Computed values

PBE predicts that ordered Mg0.25Zn0.75O (space group Cm, #8) has a volume per atom of 12.3 Å³/atom.
MACE-MPA-0 (machine-learned potential) predicts that ZrNb3Al2C2 (space group P3m1, #156) (at a pressure of 3 GPa) has a volume per atom of 15.1 Å³/atom.
MACE-MPA-0 (machine-learned potential) gives Pb3ZrTi2O9 (space group P4mm, #99) (under biaxial strain of +1.5% in the (001) plane) a volume per atom of 14.6 Å³/atom.
PET-MAD-S 1.6 (machine-learned potential) predicts that CdSnHg2S4 (space group Pmmm, #47) has a volume per atom of 21.6 Å³/atom.